PET-OMat-S (machine-learned potential) run on CGe4Si3 [R3m], +1.5% biaxial strain in the (11-20) plane finished: energy relative to the unstrained cell = 4.672 meV/atom, mean in-plane stress, positive in tension = 2.515 GPa
GGA-PBEsol run on intermetallic Ca2Rh3Pt [R-3m] (remark: without LO-TO splitting) finished: top optical phonon = 263 cm-1
r²SCAN run on intermetallic FePd4Ni4 [I4/mmm] finished: lattice constant a = 7.982 Å, lattice constant c = 3.633 Å, density = 10.28 g/cm³, mean distance to the nearest neighbour = 2.549 Å, shortest distance from Ni to its first shell of neighbours = 2.476 Å, longest distance from Ni to its first shell of neighbours = 2.753 Å
optB88-vdW run on NaCl-type HgSe finished: density of states within about 0.2 eV of the Fermi level = 0.572 states/eV per atom, mean Fermi velocity = 6.206 10⁵ m/s
GGA-PBEsol run on intermetallic TaMo6 [Fmmm] finished: density of states within about 0.2 eV of the Fermi level = 0.517 states/eV per atom
GGA-PBEsol run on Co3Ir2Si5 [C2/m], -1.6% uniaxial strain along [100] finished: computed band gap = 0.00 eV
r²SCAN run on Sc3FeS6 [R-3] finished: elastic constant C44 = 30.88 GPa, largest spin moment on one atom = 3.891 μB, Poisson's ratio (Hill average) = 0.328, longitudinal speed of sound in a polycrystal = 6.287 km/s, transverse speed of sound in a polycrystal = 3.178 km/s, elastic Debye temperature = 386.2 K
optB88-vdW run on LaOs4As12 [Im-3], -2.4% uniaxial strain along [111] finished: density of states within about 0.4 eV of the Fermi level = 0.566 states/eV per atom
SevenNet-0 (machine-learned potential) run on hafnium zirconium titanium silicide Hf2ZrTiSi4 [Pm], -3% uniaxial strain along [100] finished: volume = 16.6 Å³/atom
r²SCAN+SOC run on cesium titanium tungsten nitride Cs2TiWN4 [I-4] finished: mean electron mass = 0.43 m_e
WC run on NpF3 [P63/m] finished: net moment = 1.00 μB/atom
r²SCAN run on yttrium scandium germanide YScGe [I4/mmm], on the lattice of YNbGe finished: density of states within about 0.2 eV of the Fermi level = 1.173 states/eV per atom
HSE06 run on intermetallic NiAgSn2 [P2_1/m], -1.5% uniaxial strain along [010] finished: volume = 19.2 Å³/atom
HISS run on Fe7Ni2 [P-3m1] (remark: doubtful: the cells may be in different spin or electronic states, so their differences needn't come from the stated change) finished: net moment = 2.53 μB/atom
HSE06+D3(BJ) run on C6H10O3 [P3_2], at 4 GPa finished: computed smallest direct gap = 6.201 eV
SevenNet-l3i5 (machine-learned potential) run on AcCuO6Te [P312] finished: elastic constant C44 = 54.18 GPa, Poisson's ratio (Hill average) = 0.337, longitudinal speed of sound in a polycrystal = 5.031 km/s, transverse speed of sound in a polycrystal = 2.494 km/s, elastic Debye temperature = 346.4 K